Computed values

Pentakis(dimethylamido)tantalum adsorbed on a full inhibitor layer of butanethiol (bound by BuSH → C4H9S* + ½ H2; 5.7 per nm²) on bare ruthenium(0001) (lateral cell area 1.57 nm², under 10 Pa of gas) was studied in transition-state theory on rev-vdW-DF2//r²SCAN+rVV10 (remark: not checked against measurements; with estimated vibrations), where its log10 θ_mol,eq (fractional, non-reactive) at 250 °C equals -11.2.
Within DFT-r2SCAN, a Ta vacancy (V_{Ta}) in tantalum [Im-3m] is found to have a defect relaxation volume (216-site supercell) of -8.0 Å3 and a separation between the vacancy center and the closest tantalum atom of 2.71 Å.
Within DFT-r2SCAN, interstitial N at the coincidence interface of RuAl(110) with N-terminated TiN(111) (most stable interstitial site, one solute atom per 1.64 nm², matched at 13:21 surface cells, rotated by 11.3°, TiN strained by 1.7% and -1.2%) (remark: not checked against measurements; an idealized interface, with no sites tried inside the TiN) is found to have a segregation energy, E_seg, with the solute at an interstitial site in bulk RuAl as reference (negative for attraction) of -0.19 eV.
A C interstitial defect (C_{i}) in monoclinic hafnium oxide (charge +3, spin 1/2, about C1 symmetry, nucleus: O with 1 C at 1.35 Å and 3 Hf at 2.23 to 2.41 Å, 1.35 Å from the atom with the most spin) was studied in PBEsol on HSE06 geometries (remark: this charge is never the stable one), where its ¹⁷O A_iso equals -19.1 MHz, its uniaxial hyperfine constant b of the oxygen-17 nucleus (A∥ = a + 2b) equals -15.8 MHz, its C_Q(¹⁷O) equals -7.20 MHz and its site spin magnetisation (Voronoi-cell integration) equals 0.094 electrons.
Within HSE06 on r²SCAN geometries, 3C-SiC (F-43m) with P on 3.12% of the Si sites (1.5×10²¹ cm⁻³) (periodic array of neutral dopants, at the undoped r2SCAN lattice, no spin-orbit coupling) (remark: this method missed its lab check) is found to have a calculated band-gap change ΔE_g for jellium electron doping of the pure host to the same carrier concentration of -0.052 eV, a conductivity effective mass of the undoped host with an equal electron concentration in jellium of 0.358 mₑ and an unscreened ħω_p (undoped host, same electron count, jellium background) of 2.41 eV.
Within PBEsol (partly with r²SCAN force constants) + T-matrix and Boltzmann transport, W on In's site in ZnInGaO4 [R3m] (ordered model, charge +3, no free-carrier scattering, 1e20 defects/cm³, averaged over directions) (remark: the same calculation in r2SCAN missed its lab check on dopants that give free carriers; the defect's scattering is probably a little low; the change in the bonds probably reaches beyond the atoms calculated; the real, disordered material conducts heat much less well) is found to have a κ_L at 200 K of 22.3 W/mK, a κ_L at 400 K of 11.4 W/mK and a κ_L at 600 K of 7.79 W/mK.
Within PBE0-D3(BJ)//ωB97X-D3(BJ), the gas-phase dissociative ionization e⁻ + HfCp2Cl → HfCpCl⁺ + Cp + 2 e⁻ (remark: not checked against measurements) is found to have a 0 K thermochemical limit for the reaction of 10.96 eV.
MgO in the rock-salt structure with Be occupying 5 of the 16 Mg sites in the cell (most stable configuration found, fully relaxed, P1 symmetry, pseudocubic a ≤ b ≤ c) was studied in r²SCAN+rVV10 (remark: not checked against measurements; the rock-salt cell is probably only metastable; includes local shifts around the defects), where its site-averaged Mg polar displacement δ_a equals 0.043 Å, its mean polar displacement Δ_Mg along b equals 0.049 Å, its average polar displacement of Mg along c equals 0.085 Å and its ionic polarization calculated from formal charges equals 68.2 μC/cm2.
The three-layer twin on (111) in silicon carbide [F-43m] (both interfaces combined) was studied in LDA on r²SCAN geometries, where its fault-induced potential step ΔV (electron potential energy), crossing towards the cation face equals 0.243 eV.
Within binary-encounter-Bethe (BEB) theory on Hartree-Fock orbitals with an ωB97M-V threshold, gaseous Mn(OAc)2 (name: bis(acetato)manganese) (remark: not checked against measurements; Hartree-Fock's electronic state may differ from DFT's) is found to have a total ionization cross section at an incident electron energy of 10 eV of 0.0176 Å², a total ionization cross section at an incident electron energy of 12 eV of 0.161 Å², a total ionization cross section at an incident electron energy of 15 eV of 0.928 Å², a total ionization cross section at an incident electron energy of 20 eV of 3.63 Å², a total ionization cross section at an incident electron energy of 30 eV of 8.78 Å² and a total ionization cross section at an incident electron energy of 50 eV of 13.9 Å².
Within PBE0-D3(BJ)//ωB97X-D3(BJ), the gas-phase dissociative ionization e⁻ + OsO2F2 → OsOF2 + O⁺ + 2 e⁻ (remark: not checked against measurements) is found to have a 0 K thermochemical limit for the reaction of 18.47 eV.
Within optB88-vdW//rev-vdW-DF2, the reaction MoO(Cp)* → Mo(Cp)* + O* on Mo(321) (remark: this method puts whole depositions too far uphill) is found to have an energy of reaction with all species adsorbed separately of 0.07 eV.